DFT results

## HfAl in Cmcm, vacancy–nitrogen defect pair (Va_{Al}–N_{i}), in a hole beside the vacant site
RPBE results
remark: not checked against measurements
formation energy relative to that of off-center N on Al's site: -0.37 eV